## Rb2GeBr5Cl in I4mm, #107
r²SCAN+rVV10 shifted to the HSE06 gap results
refractive index at long wavelengths: 1.92
electronic permittivity: 3.67
refractive index at 589 nm: 2.03
birefringence at long wavelengths: 0.030
birefringence at 589 nm: 0.028
onset of direct absorption at 1 per μm: 2.36 eV

## C14H16CuN8O10 in P-1
r²SCAN+rVV10 shifted to the HSE06 gap results
refractive index at long wavelengths: 1.68
electronic permittivity: 2.81
refractive index at 589 nm: 1.70
birefringence at long wavelengths: 0.263
birefringence at 589 nm: 0.284
Abbe number: 39

## wesselsite (CuSrSi4O10)
r²SCAN shifted to the HSE06 gap results
refractive index at long wavelengths: 1.56
electronic permittivity: 2.44
refractive index at 589 nm: 1.57
birefringence at long wavelengths: 0.025
birefringence at 589 nm: 0.028
Abbe number: 75
expt.: refractive index = 1.628 (at 589 nm, middle principal value)

## Cr11K3S18 in C2/m, #12
r²SCAN shifted to the HSE06 gap results
refractive index at long wavelengths: 2.79
electronic permittivity: 7.77
refractive index at 589 nm: 3.18
birefringence at long wavelengths: 0.150
birefringence at 589 nm: 0.223
onset of direct absorption at 1 per μm: 2.44 eV

## NpLaK2S4 in P2/m, #10
r²SCAN+rVV10 shifted to the HSE06 gap results
refractive index at long wavelengths: 2.20
electronic permittivity: 4.84
refractive index at 589 nm: 2.43
birefringence at long wavelengths: 0.230
birefringence at 589 nm: 0.467
onset of direct absorption at 1 per μm: 2.25 eV

## FeLaF6 in Fm-3m, #225
r²SCAN+U shifted to the HSE06 gap results
refractive index at long wavelengths: 1.43
electronic permittivity: 2.04
refractive index at 589 nm: 1.44
Abbe number: 52
onset of direct absorption at 1 per μm: 6.33 eV
theoretical onset above band gap: 0.84 eV

## V10Ca3O25 in P1, #1
r²SCAN+U shifted to the HSE06 gap results
refractive index at long wavelengths: 2.34
electronic permittivity: 5.49
refractive index at 589 nm: 2.80
birefringence at long wavelengths: 0.274
birefringence at 589 nm: 1.602
onset of direct absorption at 1 per μm: 1.72 eV

## C9H12Cl2N4 in P-1, #2
r²SCAN+rVV10 shifted to the HSE06 gap results
refractive index at long wavelengths: 1.72
electronic permittivity: 2.97
refractive index at 589 nm: 1.75
birefringence at long wavelengths: 0.237
birefringence at 589 nm: 0.261
Abbe number: 33

## FeAcPb2O6 in R3, #146
r²SCAN+U shifted to the HSE06 gap results
refractive index at long wavelengths: 2.34
electronic permittivity: 5.46
refractive index at 589 nm: 2.53
birefringence at long wavelengths: 0.050
birefringence at 589 nm: 0.013
onset of direct absorption at 1 per μm: 2.38 eV

## C4H12BrN in P4/nmm, #129
r²SCAN+rVV10 shifted to the HSE06 gap results
refractive index at long wavelengths: 1.65
electronic permittivity: 2.72
refractive index at 589 nm: 1.67
birefringence at long wavelengths: 0.001
birefringence at 589 nm: 0.002
Abbe number: 46

## UY2Ca3As6 in C2/m, #12
r²SCAN+rVV10 shifted to the HSE06 gap results
refractive index at long wavelengths: 3.45
electronic permittivity: 11.9
refractive index at 589 nm: 4.86
birefringence at long wavelengths: 0.221
birefringence at 589 nm: 0.585
onset of direct absorption at 1 per μm: 1.36 eV

## Cd2Li2SbP in R3m, #160
r²SCAN shifted to the HSE06 gap results
refractive index at long wavelengths: 3.34
electronic permittivity: 11.2
refractive index at 589 nm: 3.78
birefringence at long wavelengths: 0.043
birefringence at 589 nm: 0.191
onset of direct absorption at 1 per μm: 0.50 eV

## PbSe2 in C2/m
r²SCAN+rVV10 shifted to the HSE06 gap results
refractive index at long wavelengths: 3.26
electronic permittivity: 10.7
refractive index at 589 nm: 3.68
birefringence at long wavelengths: 0.460
birefringence at 589 nm: 0.838
onset of direct absorption at 1 per μm: 1.15 eV

## C7H9NO in Pc
r²SCAN+rVV10 shifted to the HSE06 gap results
refractive index at long wavelengths: 1.76
electronic permittivity: 3.11
refractive index at 589 nm: 1.81
birefringence at long wavelengths: 0.263
birefringence at 589 nm: 0.301
Abbe number: 23

## VMg6O8 in Fm-3m, #225
r²SCAN+U shifted to the HSE06 gap results
refractive index at long wavelengths: 1.80
electronic permittivity: 3.26
refractive index at 589 nm: 1.84
Abbe number: 27
onset of direct absorption at 1 per μm: 3.04 eV
theoretical onset above band gap: 0.28 eV

## Cd2Rb2TeO6 in C2/m, #12
r²SCAN shifted to the HSE06 gap results
refractive index at long wavelengths: 1.80
electronic permittivity: 3.24
refractive index at 589 nm: 1.83
birefringence at long wavelengths: 0.063
birefringence at 589 nm: 0.070
Abbe number: 33

## ZnSr2TeO6 in C2/m, #12
r²SCAN shifted to the HSE06 gap results
refractive index at long wavelengths: 1.93
electronic permittivity: 3.71
refractive index at 589 nm: 1.96
birefringence at long wavelengths: 0.014
birefringence at 589 nm: 0.015
Abbe number: 35

## GaPb3Cl7 in C2/m, #12
r²SCAN shifted to the HSE06 gap+SOC results
refractive index at long wavelengths: 2.14
electronic permittivity: 4.59
refractive index at 589 nm: 2.24
birefringence at long wavelengths: 0.094
birefringence at 589 nm: 0.121
Abbe number: 15

## TaK2I2Br4 in P-1, #2
r²SCAN+rVV10 shifted to the HSE06 gap results
refractive index at long wavelengths: 2.06
electronic permittivity: 4.25
refractive index at 589 nm: 2.06
birefringence at long wavelengths: 0.125
birefringence at 589 nm: 0.162
onset of direct absorption at 1 per μm: 1.34 eV

## NdAl3Br12 in P3121
r²SCAN+rVV10 shifted to the HSE06 gap results
refractive index at long wavelengths: 1.76
electronic permittivity: 3.11
refractive index at 589 nm: 1.80
birefringence at long wavelengths: 0.001
birefringence at 589 nm: 0.002
Abbe number: 32

## RbCrUO6(OH)·H2O in P21/c, #14
r²SCAN shifted to the HSE06 gap results
refractive index at long wavelengths: 1.84
electronic permittivity: 3.39
refractive index at 589 nm: 1.90
birefringence at long wavelengths: 0.025
birefringence at 589 nm: 0.025
Abbe number: 18

## C6H5BF2O2 in P21/c, #14
r²SCAN+rVV10 shifted to the HSE06 gap results
refractive index at long wavelengths: 1.70
electronic permittivity: 2.89
refractive index at 589 nm: 1.74
birefringence at long wavelengths: 0.258
birefringence at 589 nm: 0.288
Abbe number: 25

## ScLa3Se6 in Cmc21, #36
r²SCAN+rVV10 shifted to the HSE06 gap results
refractive index at long wavelengths: 2.53
electronic permittivity: 6.38
refractive index at 589 nm: 2.74
birefringence at long wavelengths: 0.057
birefringence at 589 nm: 0.077
Abbe number: 8.1

## ReRb3Cs2O6 in C2/m, #12
r²SCAN shifted to the HSE06 gap results
refractive index at long wavelengths: 1.96
electronic permittivity: 3.83
refractive index at 589 nm: 2.03
birefringence at long wavelengths: 0.044
birefringence at 589 nm: 0.055
Abbe number: 16

## RuRb3O3 in Cmcm, #63
r²SCAN shifted to the HSE06 gap results
refractive index at long wavelengths: 1.84
electronic permittivity: 3.39
refractive index at 589 nm: 1.92
birefringence at long wavelengths: 0.088
birefringence at 589 nm: 0.124
onset of direct absorption at 1 per μm: 2.51 eV

## Na2Ag2PaTe4 in C2/m
r²SCAN+rVV10 shifted to the HSE06 gap results
refractive index at long wavelengths: 2.82
electronic permittivity: 7.93
refractive index at 589 nm: 3.31
birefringence at long wavelengths: 0.094
birefringence at 589 nm: 0.191
onset of direct absorption at 1 per μm: 1.89 eV

## InMnKBr4 in P21/m, #11
r²SCAN+U+rVV10 shifted to the HSE06 gap results
refractive index at long wavelengths: 1.92
electronic permittivity: 3.69
refractive index at 589 nm: 1.99
birefringence at long wavelengths: 0.061
birefringence at 589 nm: 0.071
Abbe number: 18

## (NH4)2MoCl6 in C2/m
r²SCAN+U+rVV10 shifted to the HSE06 gap results
refractive index at long wavelengths: 1.95
electronic permittivity: 3.82
refractive index at 589 nm: 2.15
birefringence at long wavelengths: 0.143
birefringence at 589 nm: 0.349
onset of direct absorption at 1 per μm: 2.21 eV

## MgWTe3O12 in P2
r²SCAN shifted to the HSE06 gap results
refractive index at long wavelengths: 2.11
electronic permittivity: 4.46
refractive index at 589 nm: 2.23
birefringence at long wavelengths: 0.200
birefringence at 589 nm: 0.275
onset of direct absorption at 1 per μm: 2.80 eV

## Nb2Ba2TeO10 in Pbca, #61
r²SCAN shifted to the HSE06 gap results
refractive index at long wavelengths: 1.96
electronic permittivity: 3.82
refractive index at 589 nm: 1.99
birefringence at long wavelengths: 0.047
birefringence at 589 nm: 0.050
Abbe number: 35

## Sn2CrKCl8 in P-1, #2
r²SCAN+U+rVV10 shifted to the HSE06 gap results
refractive index at long wavelengths: 1.99
electronic permittivity: 3.94
refractive index at 589 nm: 2.06
birefringence at long wavelengths: 0.080
birefringence at 589 nm: 0.097
Abbe number: 17

## CaTl2RbCl5 in Immm, #71
r²SCAN+rVV10 shifted to the HSE06 gap results
refractive index at long wavelengths: 1.79
electronic permittivity: 3.20
refractive index at 589 nm: 1.83
birefringence at long wavelengths: 0.056
birefringence at 589 nm: 0.062
Abbe number: 27